crystal & case & theory & remark & result \\
\hline
wurtzite GaN containing 4.17 at.% boron relative to total cations & Ga$_{46}$B$_2$N$_{48}$ SQS (one configuration), (0001) film strained biaxially by -3%, homogeneous +P to -P or reverse switching through the layered hexagonal structure & r2SCAN & - & spontaneous polarization (half the charge switched along c) 148.5 μC/cm² \\
breakdown of CCCCC already adsorbed on Ni/Si-terminated NiSi(111) into CCCC* and adsorbed C & - & harmonic transition-state theory on r2SCAN+rVV10//rev-vdW-DF2 & the same calculation in rev-vdW-DF2 missed its lab check on barriers; the surface itself rearranges & log10 of the forward rate constant in s⁻¹ (200 °C) -5.9; log10 of the forward rate constant in s⁻¹ (300 °C) -2.5; log10 of the forward rate constant in s⁻¹ (400 °C) -0.1; log10 of the backward rate constant in s⁻¹ (300 °C, per site at unit coverages) -6.1 \\
hydroxylated monoclinic ZrO$_2$($\bar{1}$11) with 4.5 bridging OH nm⁻² & reaction C4H9S* + H2 → BuSH + H* at a full inhibitor layer of butanethiol (bound by BuSH + OH* → C4H9S* + H2O; 3.0 per nm²), simulation cell cross-section 1.33 nm² & r2SCAN+rVV10 & this method missed its lab check on layers' densities and losses; a higher saddle may lie on the way; the reference surface relaxed to a lower form; the surface rearranged as it relaxed & activation barrier (from the adsorbed state) 0.88 eV; transition-state energy (relative to the separated reactants) 0.76 eV \\
InGaZnO$_4$ in the amorphous state & O atom (neighbours Ga at 1.89 Å (which has 6 O), In at 2.11 Å (5 O), In at 2.26 Å (4 O); 2.88 Å from the defect) at an O vacancy (charge 0; the missing O was bonded to 2 In and 1 Ga; nearest metals Ga at 1.7 Å, In at 1.9 Å, In at 2.7 Å, In at 3.5 Å and In at 3.6 Å), 1 eV broadening applied, energy calibrant: measured ZnO peak & r2SCAN with half a core hole & not checked against measurements; a learned potential made the glass & peak cross-section of the O K-edge absorption (1st of 4 peaks) 0.51 Mb; peak cross-section of the O K-edge absorption (2nd of 4 peaks) 1.14 Mb; peak cross-section of the O K-edge absorption (3rd of 4 peaks) 0.87 Mb; peak cross-section of the O K-edge absorption (4th of 4 peaks) 0.87 Mb \\